cyclo[CH(SiH2)CHCHCHCH]* → Cp(ads) + SiH2* on the Ni/Si-terminated (111) surface of NiSi / harmonic transition-state theory on RPBE//rev-vdW-DF2 (remark: further bonds break past the saddle) / log10 kf(200 °C) in s⁻¹: 10.1 / log10 kf(300 °C) in s⁻¹: 10.7 / log10 kf(400 °C) in s⁻¹: 11.1 / log10 of the reverse rate coefficient in s⁻¹ per surface site at 300 °C, for unit coverages of the reacting species: 5.8